Simulation summary

r2SCAN meta-GGA predicts that MoPt2GeSi2 (space group Pmc21) has a compression modulus of 198 GPa.

r2SCAN+rVV10 predicts that C2H30MgO18S2 (space group R-3) has an n-type DOS effective mass of 0.57 m₀, an effective density of states in the conduction band at 300 K of 1.1e+19 cm⁻³, an E_CB2 − E_CB1 of 1.94 eV, a m_h* of 47 m₀, a hole DOS effective mass of 17 m₀ and an effective density of states for holes at T = 300 K of 1.7e+21 cm⁻³.